ScWB4 [P2/m, No. 10], temperature: 600, bands: hse06, doping: 20 | Boltzmann transport at a constant relaxation time (r2SCAN's bands fitted to HSE06's, with spin-orbit coupling) | thermopower at 600 K for electron doping of 10²⁰ cm⁻³ within the constant scattering time approximation: -58 μV K⁻¹ | n-type conductivity mass at 600 K and a doping level of 10²⁰ cm⁻³: 0.43 m_0 | Fermi surface complexity factor at 600 K for an electron concentration of 10²⁰ cm⁻³: 2.4 | constant-relaxation-time thermoelectric power for 10²⁰ holes/cm³ at 600 K: -8 μV K⁻¹ | conductivity effective mass at a hole concentration of 10²⁰ cm⁻³ and 600 K: 0.73 m_0 | complexity factor (p-type, 10²⁰ carriers/cm³, 600 K): 1.3
ZrTeS [P21/m], temperature: 600, bands: hse06, doping: 20 | Boltzmann transport at a constant relaxation time (r2SCAN's bands fitted to HSE06's, with spin-orbit coupling) | thermopower at 600 K for electron doping of 10²⁰ cm⁻³ within the constant scattering time approximation: -185 μV K⁻¹ | n-type conductivity mass at 600 K and a doping level of 10²⁰ cm⁻³: 0.73 m_0 | Fermi surface complexity factor at 600 K for an electron concentration of 10²⁰ cm⁻³: 2.3 | (S²σ)_max for electron doping (CRTA, τ = 10 fs, T = 600 K): 25.3 μW/(cm K²) | best-axis power factor S²σ at optimal electron doping at 600 K for a relaxation time of 10 fs: 47.2 μW/(cm K²) | n-type power factor anisotropy at 600 K (best-axis peak over worst-axis value at the same doping): 25.4